First-principles data

m-hafnium oxide, F substituting for O next to a vacant O site, in the lowest form on its migration path by DFT (PBEsol) (remark: a rival form or path lies close; not checked against measurements) → lowest eigenvalue of the elastic dipole tensor in charge state +1, with the Fermi level at the VBM (positive for lattice expansion) -5.3 eV, second-largest principal value of the elastic dipole tensor Pij at q = +1 with the Fermi level at the valence band edge (positive sign for expansion) -2.1 eV, maximum principal elastic dipole, charge +1, EF − E_VBM = 0 (positive for expansion) 1.1 eV
alpha-quartz silica, C substituting for Si next to a Cu interstitial defect, in its lowest form at each charge by HSEsol (remark: the supercell may bias an open shell's anisotropy; not checked against measurements) → lowest eigenvalue of the elastic dipole tensor in charge state +2, with the Fermi level at the VBM (positive for lattice expansion) -8.8 eV, second-largest principal value of the elastic dipole tensor Pij at q = +2 with the Fermi level at the valence band edge (positive sign for expansion) -6.3 eV, maximum principal elastic dipole, charge +2, EF − E_VBM = 0 (positive for expansion) 6.3 eV